First-principles data

PtRh₂CoAl₄ (C2/m)
functional: PBEsol
volume: 13.0 Å³ per atom

CsK2CdF5 (Immm)
functional: HSEsol
remark: doubtful
hole mass (harmonic mean over directions): 1.797 m_e

Pt₃Cu₂ (P4/m), V_{Cu}×, 30-atom simulation cell
functional: PBEsol
density of states within about 0.4 eV of the Fermi level: 0.972 states/eV per atom

SrCaTi2N4 (P4mm)
functional: r2SCAN
theoretical widest gap near the Fermi level: 1.174 eV
theoretical gap between filled and empty levels: 1.174 eV

Sr2Ir3PtGa4 (P-4m2), neutral Pt-on-Ga antisite (site 1 of 3), 30-atom cell
functional: HSE06
density of states within about 0.4 eV of the Fermi level: 0.300 states/eV per atom

FeAl₅ (P2₁/m), Feᵢ×, 36-atom simulation cell
functional: HSE06
density of states within about 0.4 eV of the Fermi level: 0.261 states/eV per atom

Sc₃As₂S (Immm)
functional: r²SCAN+rVV10
density of states within about 0.2 eV of the Fermi level: 0.287 states/eV per atom

CaY2Cu2Al7 (R-3m), Ga substituting for Al (6-fold site), 1 in 28
functional: r²SCAN+rVV10
substitution energy: -0.08 eV

Sr₈BiSb₂AsBr₄ (Pm)
functional: HSE06
theoretical band gap: 1.41 eV

Ga4N2PAs (Cm), (010) surface, 7.1 Å film
functional: LDA
electron affinity: 4.47 eV

Ta₄NbMo₅ (P4/mmm), (110) face, 6.8 Å thick layer
functional: HSE06
remark: doubtful: it includes the strain energy of another functional's geometry
surface energy: 3.09 J/m²

TaW₃S₂Se₆ (Pm), Se_{W}× (site 2 of 3), 24-site supercell, all Δμ = 0 relative to the elemental phases
functional: rev-vdW-DF2
defect formation energy: 3.61 eV

Ba2HgAsSb (P21/m)
functional: HSE06
remark: doubtful
mean electron mass: 0.46 electron masses

Rb2BaO2 (C2/m), Cl substituting for O, 1 in 14
functional: PBEsol
lattice constant a: 6.922 Å
lattice constant b: 3.996 Å
lattice constant c: 11.66 Å
mean distance from the doped site to its 6 nearest neighbours: 3.184 Å
change in volume per atom: 14.50 %

WMo₃Ru₄ (P-6m2), (11-20) face, 6.9 Å thick layer
functional: r²SCAN+SOC
remark: doubtful: it includes the strain energy of another functional's geometry
surface energy: 2.87 J/m²

Mg3Pb4S3Se4 (R3m), neutral Pb-on-Mg antisite (site 3 of 3), 42-atom cell
functional: r2SCAN
mean outward shift of the defect site's first shell of neighbours: 0.208 Å
largest shift of a host atom: 0.235 Å

AgCu₆ (Immm), (010) face, 8.7 Å thick layer
functional: vdW-DF3-opt1
density of states within about 0.2 eV of the Fermi level: 0.289 states/eV per atom

CBiO3 (R-3m), sheet, 1 layer
functional: rev-vdW-DF2
ionization potential: 5.59 eV

Ta5VFeIr (Pmm2)
functional: r²SCAN+rVV10
density of states within about 0.4 eV of the Fermi level: 0.611 states/eV per atom
energy of mixing from V6FeIr and Ta6FeIr in the Pm-3 structure: 29.59 meV/atom

n = 2 Ruddlesden–Popper Sr₃Ti₂O₇, Bi_{Sr} (12-fold site), 1 in every 6 substituted
functional: r2SCAN
substitution energy: 6.21 eV

strontium zinc tungstate (Sr₂ZnWO₆) (I4/m), (100) face, 5.5 Å thick layer
functional: HSE12s
remark: doubtful: it includes the strain energy of another functional's geometry
surface energy: 0.92 J/m²

Pb₅SSe₂Te₂ (C2/m), (010) face, 6.6 Å thick layer
functional: r2SCAN
mean distance to the nearest neighbour: 2.891 Å
distance between the film's outermost nuclei: 4.606 Å
shortest distance between two atoms: 2.667 Å

AlP₃ (R-3m)
functional: PBEsol
lowest optical phonon at the zone centre (negative if imaginary): 136.2 cm⁻¹

Ag₅SF₄ (I4/m), (110) face, 11.0 Å thick layer
functional: vdW-DF-cx
remark: doubtful: it includes the strain energy of another functional's geometry
surface energy: 0.75 J/m²

Al3GaP4S12Se4 (P1)
functional: PBEsol
mean electron mass: 0.70 electron masses

Y2SnC (R-3m), neutral Sn vacancy, 28-atom cell
functional: r2SCAN
density of states within about 0.4 eV of the Fermi level: 0.320 states/eV per atom

CaCu₂S₂ (P-3m1), (11-20) face, 3.8 Å thick layer
functional: MACE-MPA-0 (machine-learned potential)
surface energy: 0.45 J/m²

Cd₃ZnSe₄ (I-42m)
functional: PBEsol
density: 5.637 g/cm³
mean distance to the nearest neighbour: 2.516 Å
lattice constant a: 5.964 Å
lattice constant c: 11.90 Å
mean distance from Se to its 4 nearest neighbours: 2.583 Å

6H-BaFeO₃ (P6₃/mmc)
functional: HSE06
largest spin moment on one atom: 4.094 μB

TiTaWAl (F-43m), Zr_{Ti}, 1 in every 8 substituted
functional: BEEF-vdW
density of states within about 0.4 eV of the Fermi level: 0.657 states/eV per atom

MgPtAs (F-43m), (110) surface, 10.7 Å film
functional: vdW-DF3-opt2
density of states within about 0.2 eV of the Fermi level: 0.351 states/eV per atom

L21 NbRu₂Al, Bi_{Nb}, 1 in every 8 substituted
functional: r²SCAN+SOC
substitution energy: 3.29 eV